## Y8SbTe4Se3 (R-3m)
r2SCAN+rVV10 results
electrons per atom (filled shells, Y 4d): 2.2
electrons per atom (filled shells, Sb 5s): 1.4
band centre from the Fermi level (filled shells, Sb 5s): -10.28 eV
electrons per atom (filled shells, Sb 5p): 3.8
band centre from the Fermi level (filled shells, Sb 5p): -3.27 eV
electrons per atom (filled shells, Te 5s): 1.6